Q: What does ωB97M-V/C-PCM//B3LYP-D4 give for water-induced Si–Ge bond scission in aqueous Si(GeH$_3$)(OH)$_2$-GeH$_3$ (a molecular model of SiGe) (3 additional explicit water molecules, pure water, associative mechanism) (remark: this method missed its lab check; the change with temperature is unreliable; ωB97M-V's barriers for Ge and SiGe are far above those from measured etch rates)?
A: The log10(k$_{Eyring}$/s⁻¹) per bond at 80 °C in pure water is -0.7 and the log10(k$_{Eyring}$/s⁻¹) per bond at 160 °C in pure water is 0.1.

Task: estimate the optB88-vdW//rev-vdW-DF2 result for the N(CH$_3$)$_2$/Mo(321) adsorption system (remark: the same calculation in rev-vdW-DF2 missed its lab check).
Answer: formation energy w.r.t. CH$_4$(g) + NH$_3$(g) + H$_2$(g) -0.05 eV